Simulation summary

Within HSE06 on r²SCAN geometries, a Ga atom (bonded to 4 O; 3.48 Å from the defect) at interstitial H (charge -1; as H on metal; nearest metals Ga at 1.5 Å, Zn at 2.3 Å, Ga at 2.5 Å, Ga at 2.9 Å and Zn at 3.0 Å) in InGaZnO4 with an amorphous structure (remark: such values missed their lab check; a learned potential made the glass; the structure isn't a minimum in HSE06; usually not the lowest form at this charge) is found to have a C_Q(⁷¹Ga) of -12.6 MHz.